Computed values

[WC] Mg-Zn-Ga compound Mg₁₄ZnGa (space group P6̄m2, hexagonal), point defect Hᵢ⁰, supercell size: 48 atoms, reference: pure elements (remark: doubtful: it includes the strain energy of another functional's geometry): E_form = 0.03 eV
[HSE06] vanadium aluminum germanide V₈AlGe₂ (space group C2/m, monoclinic): theoretical band gap E_g = 0.00 eV
[OFR2] Cd9Se3Te5S (space group P3), far pair (remark: doubtful: it includes the strain energy of another functional's geometry): defect–defect interaction energy (negative if attractive) = 0.015 eV
[r²SCAN] IrAgBi2O8 (space group P2/m), neutral O vacancy (site 2 of 3), 24-atom cell: DOS within ~0.4 eV of E_F = 0.472 states/eV per atom